Simulation summary

1. ordered Si$_{1.5}$Ge$_{0.5}$C (space group P3m1), neutral Ge$_{\mathrm{C}}$ (site 2 of 2), 24-atom cell: DFT (PBEsol) maximum atomic displacement in the host lattice 0.420 Å
2. ordered Ga$_{0.5}$Al$_{0.5}$As (space group P1), neutral Li$_{\mathrm{i}}$, 36-atom cell: DFT (PBEsol) maximum atomic displacement in the host lattice 0.062 Å
3. stannite Cu$_2$CdSnSe$_4$, neutral Sn$_{\mathrm{i}}$, 32-atom cell: DFT (PBEsol) maximum atomic displacement in the host lattice 1.834 Å
4. TiMoN (space group P31m), neutral Mo$_{\mathrm{i}}$, 27-atom cell: DFT (PBE) maximum atomic displacement in the host lattice 2.018 Å
5. HfZr3O8 (space group I-42m), neutral O vacancy (next to 1 Hf and 1 Zr), 24-atom cell: DFT (PBEsol) maximum atomic displacement in the host lattice 0.177 Å
6. TaNb$_2$N$_3$ (space group P-6m2), neutral O$_{\mathrm{i}}$, under +1.5% of biaxial strain in the (0001) plane, 24-atom cell: DFT (PBEsol) maximum atomic displacement in the host lattice 0.121 Å
7. ReSTe (space group I-4m2), neutral H$_{\mathrm{i}}$, 24-atom cell: r2SCAN meta-GGA maximum atomic displacement in the host lattice 0.086 Å
8. Zr$_3$Ge$_3$N$_8$ (space group R3), neutral V$_{\mathrm{N}}$ (next to 1 Ge), 28-atom cell: DFT (PBEsol) maximum atomic displacement in the host lattice 0.214 Å
9. GeSb$_2$Se$_2$Te$_2$ (space group R3m), neutral Li$_{\mathrm{i}}$, 28-atom cell: rev-vdW-DF2 maximum atomic displacement in the host lattice 0.299 Å
10. ordered Sn$_{0.25}$Ge$_{0.5}$Si$_{0.25}$O$_2$ (space group C2/m), neutral O$_{\mathrm{i}}$, 36-atom cell: DFT (PBEsol) maximum atomic displacement in the host lattice 0.954 Å
11. GdScSi$_2$ (space group Amm2), neutral V$_{\mathrm{Si}}$ (site 1 of 2), 28-atom cell: DFT (PBE) maximum atomic displacement in the host lattice 0.161 Å
12. SnSi2GeO8 (space group P1), neutral O vacancy (site 2 of 8), 24-atom cell: r2SCAN meta-GGA maximum atomic displacement in the host lattice 0.449 Å